Computed values

Sr6RhGa2 [P-62m], (10-10) surface, 22.9 Å film
functional: BEEF-vdW
work function φ: 2.6 eV

AlZnPtRu [F-43m, #216], (110) surface plane, slab thickness = 17.0 Å
functional: rev-vdW-DF2
work function φ: 5.1 eV

Pd₄La₂As₃Te [P-4m2, #115]
functional: r²SCAN+SOC
density of states within about 0.4 eV of the Fermi energy: 0.455 states/eV per atom

YRhNiB2C [I-4m2], (100) surface, 3.6 Å film
functional: TM
remark: doubtful: it includes the strain energy of another functional's geometry
E_surf: 2.5 J m⁻²

Sn3GeS4Se4 [P2/m], P substituting for S (next to 3 Sn), 1 in 8
functional: HSE06+D3(BJ)
calculated largest gap near E_F: 0.403 eV
calculated energy of the lowest unoccupied state relative to the highest occupied state: 0.000 eV

Cu₂Ba₃Rb₂Sb₂S₁₀ [C2/m, #12], neutral hydrogen interstitial defect, cell size N_atoms = 38
functional: HSEsol
calculated largest gap near E_F: 1.771 eV
calculated energy of the lowest unoccupied state relative to the highest occupied state: 0.318 eV
net spin magnetic moment per cell: 1 μ_B
largest single-site spin moment (m_max): 0.169 μ_B

Zn₂Mg₂Se₃Te [Cm, #8], (010) surface plane, slab thickness = 8.3 Å
functional: r²SCAN+D3(BJ)
electron affinity χ: 3.3 eV

alpha-Ta₂SrO₆, calcium atom occupying a strontium lattice site, site fraction 1/4
functional: BEEF-vdW
calculated largest gap near E_F: 3.463 eV
calculated energy of the lowest unoccupied state relative to the highest occupied state: 3.463 eV
measured: undoped Ta2SrO6 (orthorhombic, Pnma): band gap = 4.4 eV

Al₅P₄Sb [Cm, #8]
functional: HSE06
calculated direct gap E_g,dir: 1.403 eV

Ta2W3Mo4 [P-3m1]
functional: r2SCAN
calculated band gap: 0.0 eV

Sc₂Se₂Te [Immm, #71]
functional: HSEsol
calculated direct gap E_g,dir: 2.069 eV
m_h* (harmonic average over directions): 0.247 m₀

CuAg₃ [P4/nmm, #129], (100) surface plane, slab thickness = 7.1 Å
functional: HSE06
density of states within about 0.2 eV of the Fermi energy: 0.231 states/eV per atom

Cd₂GeAs₄ [Pnma, #62], palladium atom occupying a cadmium lattice site, site fraction 1/8
functional: r2SCAN
lattice constant a: 7.233 Å
cell length b: 7.396 Å
cell length c: 12.66 Å
average distance from the dopant site to its 4 nearest neighbors: 2.512 Å
ΔV/V (per-atom volumes): -2.508 %

SnPd₄Sc₂Mg [R-3m, #166]
functional: r2SCAN
density of states within about 0.4 eV of the Fermi energy: 0.431 states/eV per atom

Al₃CuNiPt₃ [R3, #146], neutral aluminum vacancy, pure-element reservoirs, 32-atom supercell
functional: PBEsol
ΔE_f: 2.9 eV

Zn₂HgSe₂Te [P3m1, #156]
functional: r²SCAN+rVV10
calculated largest gap near E_F: 0.429 eV
calculated energy of the lowest unoccupied state relative to the highest occupied state: 0.429 eV

GaIn₆NAs₆ [P1, #1]
functional: HISS
calculated energy of the lowest unoccupied state relative to the highest occupied state: 0.025 eV

Ga₂Au₃Y [C2/m, #12], (100) surface plane, slab thickness = 22.9 Å
functional: WC
work function φ: 4.4 eV

CrK₂FrO₄ [I-42m, #121], (100) surface plane, slab thickness = 6.4 Å
functional: r2SCAN
electron affinity χ: 1.0 eV

Mg7CdGe4O16 [P2/m], far pair
functional: r2SCAN
pair interaction energy (negative = attractive): 0.057 eV

Al₂Co₅Ti₃ [P4/mmm, #123], (110) surface plane, slab thickness = 6.2 Å
functional: PBEsol
work function φ: 4.5 eV

ZnNi₂Co₃Si₉ [C2/m, #12], pair in the close arrangement
functional: r2SCAN
shortest Zn···Zn pair distance d_min: 2.665 Å

AgNCO [P21/m], Br substituting for C, 1 in 8
functional: PBE0-1/3
calculated energy of the lowest unoccupied state relative to the highest occupied state: 2.831 eV
net spin magnetic moment per cell: 1 μ_B
largest single-site spin moment (m_max): 0.430 μ_B

HgCd₃SeTe₃ [P3m1, #156], arsenic atom occupying a tellurium lattice site (next to 4 Cd), site fraction 1/12
functional: HSE06
calculated largest gap near E_F: 0.654 eV
calculated energy of the lowest unoccupied state relative to the highest occupied state: 0.000 eV